- gas-phase reaction Ir(dmamp)3 → Ir(dmamp)2 + dmamp, dmamp: 1-dimethylamino-2-methyl-2-propoxo: a collision-limit estimate on ωB97M(2)//PBE0-D3(BJ) (remark: not checked against measurements; the functionals disagree widely) upper bound on log10(k∞/s⁻¹) at 200 °C -2.4, upper bound on log10(k∞/s⁻¹) at 300 °C 2.0, upper bound on log10(k∞/s⁻¹) at 400 °C 5.0
- the gas-phase reaction GeCp2 → GeCp + Cp: a collision-limit estimate on CCSD(T)//PBE0-D3(BJ) (remark: not checked against measurements) upper bound on log10(k∞/s⁻¹) at 200 °C -10.8, upper bound on log10(k∞/s⁻¹) at 300 °C -5.5, upper bound on log10(k∞/s⁻¹) at 400 °C -1.7
- gas-phase reaction AlI → Al + I: a collision-limit estimate on CCSD(T)//PBE0-D3(BJ) (remark: not checked against measurements) upper bound on log10(k∞/s⁻¹) at 200 °C -23.8, upper bound on log10(k∞/s⁻¹) at 300 °C -17.0, upper bound on log10(k∞/s⁻¹) at 400 °C -12.3
- gas-phase reaction ZnMeBr → ZnMe + Br: a collision-limit estimate on PBE0-D3(BJ) (remark: not checked against measurements) upper bound on log10(k∞/s⁻¹) at 200 °C -27.1, upper bound on log10(k∞/s⁻¹) at 300 °C -19.5, upper bound on log10(k∞/s⁻¹) at 400 °C -14.2
- the gas-phase reaction GaH2Br → GaH2 + Br: a collision-limit estimate on r2SCAN-D4//PBE0-D3(BJ) (remark: not checked against measurements) upper bound on log10(k∞/s⁻¹) at 200 °C -26.3, upper bound on log10(k∞/s⁻¹) at 300 °C -18.9, upper bound on log10(k∞/s⁻¹) at 400 °C -13.7
- gas-phase reaction Mo(OH)6 → Mo(OH)5 + OH: a collision-limit estimate on ωB97M-V//PBE0-D3(BJ) (remark: not checked against measurements) upper bound on log10(k∞/s⁻¹) at 200 °C -2.4, upper bound on log10(k∞/s⁻¹) at 300 °C 1.3, upper bound on log10(k∞/s⁻¹) at 400 °C 4.0
- gas-phase reaction SnMe3(NH2) → SnMe3 + NH2: a collision-limit estimate on CCSD(T)//PBE0-D3(BJ) (remark: not checked against measurements) upper bound on log10(k∞/s⁻¹) at 200 °C -18.2, upper bound on log10(k∞/s⁻¹) at 300 °C -11.9, upper bound on log10(k∞/s⁻¹) at 400 °C -7.5
- gas-phase reaction Hf(NH2)3(NMe2) → Hf(NH2)2(NMe2) + NH2: a collision-limit estimate on PBE0-D3(BJ) (remark: not checked against measurements; a structure keeps a stray imaginary mode) upper bound on log10(k∞/s⁻¹) at 200 °C -28.6, upper bound on log10(k∞/s⁻¹) at 300 °C -20.5, upper bound on log10(k∞/s⁻¹) at 400 °C -14.8
- gas-phase reaction AlH2Et → AlH2 + Et: a collision-limit estimate on r2SCAN-D4//PBE0-D3(BJ) (remark: not checked against measurements) upper bound on log10(k∞/s⁻¹) at 200 °C -13.4, upper bound on log10(k∞/s⁻¹) at 300 °C -7.8, upper bound on log10(k∞/s⁻¹) at 400 °C -3.9
- gas-phase reaction V(NHMe)4 → V(NHMe)3 + NHMe: a collision-limit estimate on ωB97M-V//PBE0-D3(BJ) (remark: not checked against measurements; unsure, as CCSD(T) disagrees) upper bound on log10(k∞/s⁻¹) at 200 °C -12.3, upper bound on log10(k∞/s⁻¹) at 300 °C -6.6, upper bound on log10(k∞/s⁻¹) at 400 °C -2.7
- gas-phase reaction AlH2(nPr) → AlH2 + nPr: a collision-limit estimate on r2SCAN-D4//PBE0-D3(BJ) (remark: not checked against measurements) upper bound on log10(k∞/s⁻¹) at 200 °C -13.9, upper bound on log10(k∞/s⁻¹) at 300 °C -8.3, upper bound on log10(k∞/s⁻¹) at 400 °C -4.3
- the gas-phase reaction Te(vinyl)Cl → TeCl + vinyl: a collision-limit estimate on ωB97M-V//PBE0-D3(BJ) (remark: not checked against measurements; spin-orbit coupling is treated only roughly) upper bound on log10(k∞/s⁻¹) at 200 °C -9.6, upper bound on log10(k∞/s⁻¹) at 300 °C -4.8, upper bound on log10(k∞/s⁻¹) at 400 °C -1.4
- gas-phase reaction InI → In + I: a collision-limit estimate on r2SCAN-D4//PBE0-D3(BJ) (remark: not checked against measurements; spin-orbit coupling is treated only roughly) upper bound on log10(k∞/s⁻¹) at 200 °C -20.1, upper bound on log10(k∞/s⁻¹) at 300 °C -14.1, upper bound on log10(k∞/s⁻¹) at 400 °C -9.9
- gas-phase reaction Cr(CO)5(PMe3) → Cr(CO)5 + PMe3: a collision-limit estimate on r2SCAN-D4//PBE0-D3(BJ) (remark: not checked against measurements) upper bound on log10(k∞/s⁻¹) at 200 °C -4.9, upper bound on log10(k∞/s⁻¹) at 300 °C -0.8, upper bound on log10(k∞/s⁻¹) at 400 °C 2.0
- gas-phase reaction InH2Br → InHBr + H: a collision-limit estimate on ωB97M-V//PBE0-D3(BJ) (remark: not checked against measurements) upper bound on log10(k∞/s⁻¹) at 200 °C -15.3, upper bound on log10(k∞/s⁻¹) at 300 °C -9.7, upper bound on log10(k∞/s⁻¹) at 400 °C -5.8
- gas-phase reaction AlMe2I → AlMeI + Me: a collision-limit estimate on CCSD(T)//PBE0-D3(BJ) (remark: not checked against measurements) upper bound on log10(k∞/s⁻¹) at 200 °C -19.5, upper bound on log10(k∞/s⁻¹) at 300 °C -13.0, upper bound on log10(k∞/s⁻¹) at 400 °C -8.4
- the gas-phase reaction ScCl2(NiPr2) → ScCl2 + NiPr2: a collision-limit estimate on CCSD(T)//PBE0-D3(BJ) (remark: not checked against measurements) upper bound on log10(k∞/s⁻¹) at 200 °C -25.3, upper bound on log10(k∞/s⁻¹) at 300 °C -17.4, upper bound on log10(k∞/s⁻¹) at 400 °C -11.9
- gas-phase reaction MoOCl4 → MoCl4 + O: a collision-limit estimate on r2SCAN-D4//PBE0-D3(BJ) (remark: not checked against measurements) upper bound on log10(k∞/s⁻¹) at 200 °C -35.9, upper bound on log10(k∞/s⁻¹) at 300 °C -26.6, upper bound on log10(k∞/s⁻¹) at 400 °C -20.0
- gas-phase reaction Hf(MeCp)(OtBu)3 → Hf(MeCp)(OtBu)2 + OtBu: a collision-limit estimate on ωB97M(2)//PBE0-D3(BJ) (remark: not checked against measurements) upper bound on log10(k∞/s⁻¹) at 200 °C -33.0, upper bound on log10(k∞/s⁻¹) at 300 °C -23.6, upper bound on log10(k∞/s⁻¹) at 400 °C -17.0
- gas-phase reaction Ga(OtBu)3 → Ga(OtBu)2 + OtBu: a collision-limit estimate on ωB97M-V//PBE0-D3(BJ) (remark: not checked against measurements) upper bound on log10(k∞/s⁻¹) at 200 °C -21.2, upper bound on log10(k∞/s⁻¹) at 300 °C -13.8, upper bound on log10(k∞/s⁻¹) at 400 °C -8.6
- gas-phase reaction CHI3 → CI3 + H: a collision-limit estimate on ωB97M(2)//PBE0-D3(BJ) (remark: not checked against measurements) upper bound on log10(k∞/s⁻¹) at 200 °C -25.5, upper bound on log10(k∞/s⁻¹) at 300 °C -18.1, upper bound on log10(k∞/s⁻¹) at 400 °C -12.9
- gas-phase reaction SeH(OSiMe3) → SeH + OSiMe3: a collision-limit estimate on r2SCAN-D4//PBE0-D3(BJ) (remark: not checked against measurements) upper bound on log10(k∞/s⁻¹) at 200 °C -9.5, upper bound on log10(k∞/s⁻¹) at 300 °C -4.8, upper bound on log10(k∞/s⁻¹) at 400 °C -1.5
- gas-phase reaction Zn(iPr)Cl → ZnCl + iPr: a collision-limit estimate on CCSD(T)//PBE0-D3(BJ) (remark: not checked against measurements) upper bound on log10(k∞/s⁻¹) at 200 °C -13.0, upper bound on log10(k∞/s⁻¹) at 300 °C -7.5, upper bound on log10(k∞/s⁻¹) at 400 °C -3.6
- the gas-phase reaction RhCp(CO)(OH2) → RhCp(OH2) + CO: a collision-limit estimate on ωB97M(2)//PBE0-D3(BJ) (remark: not checked against measurements) upper bound on log10(k∞/s⁻¹) at 200 °C -5.7, upper bound on log10(k∞/s⁻¹) at 300 °C -1.4, upper bound on log10(k∞/s⁻¹) at 400 °C 1.6